DFT results

* bcc Ta, single indium impurity atom: DFT-r2SCAN solution energy of In on the Ta site 0.05 eV, enthalpy of solution of In substituting for Ta at the solubility limit 0.11 eV, ΔV per In-for-Ta substitution 2.8 Å³